First-principles data

- Be₃ZnSeTe₃ in No. 6, (100) in-plane biaxial strain of +2%, no out-of-plane cell relaxation: GFN1-xTB (tight binding) lowest zone-center optical phonon frequency (negative if imaginary) 65.64 cm-1
- SnGe₃S₂Se₂ in No. 160, (0001) biaxial strain, ε = -1%: r2SCAN (remark: doubtful: it relaxed to a cell whose proportions differ from the given one's by over 8%) lowest zone-center optical phonon frequency (negative if imaginary) 37.29 cm-1
- pyrochlore Lu₂Ti₂O₇, (001) biaxial strain, ε = +0.5%: r2SCAN lowest zone-center optical phonon frequency (negative if imaginary) -26.08 cm-1, mean electronic dielectric constant ε∞ 5.476, isotropically averaged refractive index n(λ → ∞) 2.340, birefringence n∥ − n⊥ relative to the optic axis -0.007
- Te in No. 148: PET-OMAD-S (machine-learned potential) lowest zone-center optical phonon frequency (negative if imaginary) 65.37 cm-1
- CaMoSe₄ in No. 88: r2SCAN lowest zone-center optical phonon frequency (negative if imaginary) 18.14 cm-1
- PbHg3S4 in I-42m: HSE06 lowest zone-center optical phonon frequency (negative if imaginary) 22.98 cm-1
- MgAu₅As in No. 123, at the lattice parameters of MgPt₅As: r2SCAN lowest zone-center optical phonon frequency (negative if imaginary) 68.44 cm-1
- Cu₂Al₂SeS₃ in No. 5, +1% [010] uniaxial strain: r2SCAN lowest zone-center optical phonon frequency (negative if imaginary) 75.55 cm-1